First-principles data

| Formula | Symmetry | System | Functional | Remark | Formation energy from the elements [eV atom⁻¹] | measured |
|---|---|---|---|---|---|---|
| InCrBF6 | P1 | - | PBEsol | - | -2.32 | - |
| two-layer pseudowollastonite (CaSiO3) | C2/c | - | LDA | doubtful: it includes the strain energy of another functional's geometry | -3.38 | formation enthalpy -1627.6 kJ/mol, or -3.3738 eV/atom (pseudowollastonite, 298.15 K) |
| Ba2AlBiO6 | Fm-3m | - | PBEsol | - | -2.36 | - |
| Ba2AgPd3Zn4 | C222 | - | r²SCAN | - | -0.44 | - |
| Ta2W3CrN6 | C2/m | - | r²SCAN | - | -0.57 | - |
| Ti12C3ON2 | Cmm2 | - | r²SCAN | - | -1.23 | - |
| BeZnTe2 | Pmc21 | - | r²SCAN | - | -0.50 | - |
| Ca2La2Pd2CuAg | Cm | - | HSE06 | - | -0.56 | - |
| Fe2S3N | Pm | - | MS1 | doubtful: it includes the strain energy of another functional's geometry | -0.20 | - |
| ordered TiS0.5Te1.5 | Pm | two-dimensional crystal, 1-layer | r2SCAN+D3(BJ) | - | -0.92 | - |
| PbCd2HgSe4 | I-42m | - | MACE-MPA-0 (machine-learned potential) | - | -0.45 | - |
| PbZnO2 | P4mm | two-dimensional crystal, 1-layer | r²SCAN | doubtful: it includes the strain energy of another functional's geometry | -1.27 | - |
| La4PdPtN4 | Cmmm | - | vdW-DF3-opt2 | - | -1.38 | - |
| Ti3Ir2CuGaAl2 | Amm2 | - | PBEsol | - | -0.70 | - |
| ScPtPdIn | F-43m | - | PBEsol | - | -0.92 | - |
| Sr2NbN3 | C2/c | - | HSE06 | - | -1.12 | - |